[HSE06 on r2SCAN+rVV10 geometries] aluminum-doped Hf0.75Zr0.25O2, monoclinic P21/c polymorph, 12.5% cation-site substitution, 3.12% of O sites vacant as compensation, stress-free, one quasi-random Hf21Zr7Al4O62 cell (remark: not checked against measurements): highest occupied energy level vs. that of the polar Pca2_1 polymorph, aligned on the anions = 0.05 eV, E_CBM − E_CBM(polar Pca21 phase), aligned at the anions = 0.11 eV
[HSE06 on r2SCAN+rVV10 geometries] Ti-doped orthorhombic Pbcn Hf0.75Zr0.25O2 with 3.12% of cation sites doped, stress-free, one quasi-random Hf23Zr8TiO64 cell (remark: not checked against measurements): highest occupied energy level vs. that of the polar Pca2_1 polymorph, aligned on the anions = -0.41 eV, E_CBM − E_CBM(polar Pca21 phase), aligned at the anions = 0.23 eV
[HSE06 on r2SCAN+rVV10 geometries] non-polar orthorhombic (Pbcn) Hf0.5Zr0.5O2 with S on 6.25% of the anion sites, stress-free, one quasi-random Hf16Zr16O60S4 cell (remark: not checked against measurements): highest occupied energy level vs. that of the polar Pca2_1 polymorph, aligned on the anions = -0.62 eV, E_CBM − E_CBM(polar Pca21 phase), aligned at the anions = 0.06 eV
[HSE06 on r2SCAN+rVV10 geometries] ZrO2:Sc,Cl (P21/c monoclinic) with 6.25% cation-site Sc and 3.12% anion-site Cl, stress-free, one quasi-random Zr30Sc2O62Cl2 cell (remark: not checked against measurements): highest occupied energy level vs. that of the polar Pca2_1 polymorph, aligned on the anions = 0.01 eV, E_CBM − E_CBM(polar Pca21 phase), aligned at the anions = -0.14 eV